3C-SiC (F-43m), Be on Si's site, 3C polytype, charge 0, spin 1, about C2v symmetry, nucleus: Si with 4 C at 1.86 to 1.89 Å, 3.66 Å from the atom with the most spin, mean of 2 alike / hybrid DFT (HSE06) (remark: the isotropic part lacks core polarization) / isotropic hyperfine constant a(²⁹Si) 3.44 MHz / silicon-29 dipolar hyperfine coupling constant (A∥ − A_iso)/2 -0.28 MHz